Calculated properties

DFT-r2SCAN predicts that ZrS (space group P4/nmm) (-2.25% biaxial strain in the (001) plane) (remark: doubtful) has a strain-induced change in total energy of 16.09 meV atom⁻¹.
optB88-vdW predicts that tetragonal Li3PS4 (space group I-42m, #121) has a directionally averaged hole effective mass (harmonic mean) of 1.288 m0.
PET-MAD-S 1.6 (machine-learned potential) gives tetragonal Hf4AlGa (space group P4/nbm, #125) a compression modulus of 92 GPa.
PET-OMat-S+D3(BJ) (machine-learned potential) predicts that monoclinic Mo4SSe7 (space group Cm, #8) (uniaxial strain ∥ [010]: +0.8%) has a strain-induced change in total energy of 0.633 meV atom⁻¹ and a longitudinal stress in uniaxial tension (+) or compression (−) of 1.267 GPa.